Computed values

[r2SCAN] SnSi5Ge6 [P2], neutral Sn antisite on the Ge site (Sn_Ge) (next to 4 Si), 24-atom cell, from the pure elements: ΔEf = 0.48 eV
[PET-MAD-S 1.6 (machine-learned potential)] Mg2Hf2Zr [I4/mmm], neutral Zr vacancy (V_Zr), 25-atom cell, from the pure elements: ΔEf = 2.42 eV